DFT results

Rb4SeTe (P4/mmm, #123)
functional: DFT (LDA)
V/N: 43.3 Å³/atom